{"compound": "C11H7BF9N3", "space_group": "P21", "method": "r2SCAN+rVV10", "average QTAIM atomic volume of C [Å^3]": 8.0, "average QTAIM atomic volume of H [Å^3]": 5.9, "average QTAIM atomic volume of B [Å^3]": 1.0, "average QTAIM atomic volume of N [Å^3]": 11.8, "average QTAIM atomic volume of F [Å^3]": 15.7}
{"compound": "Ru6ZnGa5", "space_group": "Cmmm", "method": "r²SCAN", "ruthenium 4d occupation number per atom": 7.5, "occupied Ru 4d band centre relative to EF [eV]": -2.07, "zinc 3d occupation number per atom": 9.9, "occupied Zn 3d band centre relative to EF [eV]": -7.06, "gallium 4s occupation number per atom": 1.0, "occupied Ga 4s band centre relative to EF [eV]": -7.43}
{"compound": "K2CeUN4", "space_group": "P2/m", "method": "r²SCAN", "theoretical minimum vertical band gap in the presence of SOC [eV]": 1.18}
{"compound": "VCrAs2", "space_group": "Pmc2_1", "method": "r²SCAN", "volume per atom [Å^3/atom]": 16.4}
{"compound": "InBi2", "space_group": "P6/mmm", "method": "r2SCAN+rVV10", "elastic shear modulus [GPa]": 7.7, "modulus of elasticity [GPa]": 21.8, "Poisson's ratio": 0.42, "theoretical density [g/cm³]": 9.67, "bulk modulus B [GPa]": 48.3, "universal anisotropy index A^U": 8.4}
{"compound": "NiCr11S16", "space_group": "C2/m", "method": "r²SCAN", "net magnetic moment μ [μB per atom]": 0.36}
{"compound": "NaCePd2In4", "space_group": "Amm2", "method": "r²SCAN", "μ_Ce [Bohr magnetons]": 1.02}
{"compound": "Pd2AgTl", "space_group": "P4/mmm", "method": "r²SCAN", "unscreened plasma energy of the conduction electrons [eV]": 3.95, "minimum unscreened plasma energy over polarizations [eV]": 3.51, "localized surface plasmon resonance quality factor −ε1/ε2 at 633 nm": 0.38, "αs (opaque sample) [%]": 34, "visible transmittance T_vis at a film thickness of 10 nm [%]": 25, "width of the hyperbolic region [eV]": 0.00}
{"compound": "Zr6Rh5Au", "space_group": "Immm", "method": "r²SCAN", "reflectivity at 450 nm [%]": 35, "reflectivity at 550 nm [%]": 40, "reflectivity at 633 nm [%]": 58, "reflectivity at 650 nm [%]": 61}
{"compound": "CoPd3Cu", "space_group": "C2/m", "method": "r²SCAN", "ΔEf [eV atom⁻¹]": -0.03}
{"compound": "LaCu3Ge", "space_group": "Cmcm", "method": "r²SCAN", "reflectivity at 450 nm [%]": 43, "reflectivity at 550 nm [%]": 50, "reflectivity at 633 nm [%]": 62, "reflectivity at 650 nm [%]": 64}
{"compound": "D023-VAl3", "space_group": "I4/mmm", "method": "r²SCAN", "average QTAIM atomic volume of V [Å^3]": 14.6, "average QTAIM atomic volume of Al [Å^3]": 14.4}
{"compound": "MnPt2Sn4", "space_group": "R-3m", "method": "r²SCAN", "intraband plasma frequency [eV]": 4.08, "root-mean-square Fermi velocity [×10⁵ m/s]": 7.77, "ρ0 × λ [×10⁻¹⁶ Ω m²]": 23.6, "lowest plasma frequency ωp [eV]": 2.00, "max. plasma freq. [eV]": 4.79, "best-axis ρλ [×10⁻¹⁶ Ω m²]": 17.1}
{"compound": "Pb2PtF8", "space_group": "C2/m", "method": "r²SCAN", "average QTAIM atomic volume of Pb [Å^3]": 21.0, "average QTAIM atomic volume of Pt [Å^3]": 12.3, "average QTAIM atomic volume of F [Å^3]": 15.3}
{"compound": "TlCu2SnCl8", "space_group": "P-1", "method": "r2SCAN+U+rVV10", "max. atomic-sphere spin moment ms [Bohr magnetons]": 0.31}
{"compound": "Mo2Rh5Ir", "space_group": "Amm2", "method": "r²SCAN", "absorption cross section per unit volume of a small sphere in water from 400 to 700 nm [μm²/μm³]": 5.3, "absorption cross section per unit volume of a small sphere in water from 700 to 1350 nm [μm²/μm³]": 2.5}